First-principles data

Compound; Case; Theory; Remark; Binding energy of the Rh 3d5/2 photoemission line (zero at the Fermi level, calibrated using one measured line) [eV]; Rh 3d5/2 binding energy shift relative to the substrate peak [eV]
bare Rh(111) surface; "surface Rh atom (bonded to 9 Rh, and to F of the adsorbate; level with the adsorbate-free surface's top heavy atom; one of 6 alike) beside reacted XeF2 (split into Xe (on Rh) and 2 × F (on Rh)), 1.01 nm⁻² coverage"; RPBE ΔSCF on r2SCAN+rVV10 geometries; "its lab check passed, but had no case like this; other products may be lower"; 306.82; -0.40